First-principles data

cubic perovskite CsHgF3 (Pm-3m) | r2SCAN | calculated lowest direct bandgap: 3.308 eV
TiHfSnPbO₆ (F4̄3m, no. 216), at 9 GPa | TASK | calculated lowest direct bandgap: 3.077 eV